Calculated properties

Crystal  Symmetry  Functional  Computed absorption onset energy minus bandgap [eV]  Direct absorption onset at α = 10 μm⁻¹ [eV]  Optical absorption coefficient for vertical transitions at a wavelength of 589 nm [per μm]  Maximum theoretical PV efficiency for a 0.5-micrometer-thick absorber (direct absorption only) [%]
Cs₃NbPoS₃  R3m  r²SCAN shifted to the HSE06 gap + SOC  0.09  2.73  0.00  11.5
Na3Ti2VTe6  C2/m  r²SCAN+rVV10 shifted to the HSE06 gap  0.25  1.06  17  9.9
MgCdPtO₄  Imma  r²SCAN shifted to the HSE06 gap  0.70  4.20  0.00  1.7
YNbCo₂Sb₂  Pmn2₁  r²SCAN shifted to the HSE06 gap  0.17  1.91  24  27.8